Simulation summary

Q: What does r2SCAN give for filled skutterudite NdFe4P12?
A: The Nd-5d N(EF) per eV per Nd atom is 0.063, the Fe-3d N(EF) per eV per Fe atom is 0.72 and the P-3p N(EF) per eV per P atom is 0.24.

Q: What does r2SCAN give for Cu6Au5Ge in Immm?
A: The Cu-3d N(EF) per eV per Cu atom is 0.11, the Au-5d N(EF) per eV per Au atom is 0.078, the Ge-4s N(EF) per eV per Ge atom is 0.089 and the Ge-4p N(EF) per eV per Ge atom is 0.48.

Q: What does r2SCAN give for Au5Sn6 in C2/m?
A: The Au-5d N(EF) per eV per Au atom is 0.085, the Sn-5s N(EF) per eV per Sn atom is 0.072 and the Sn-5p N(EF) per eV per Sn atom is 0.52.

Q: What does r2SCAN give for Zr2NiPd3Al2 in P3m1?
A: The Zr-4d N(EF) per eV per Zr atom is 1.04, the Ni-3d N(EF) per eV per Ni atom is 0.34, the Pd-4d N(EF) per eV per Pd atom is 0.17 and the Al-3p N(EF) per eV per Al atom is 0.81.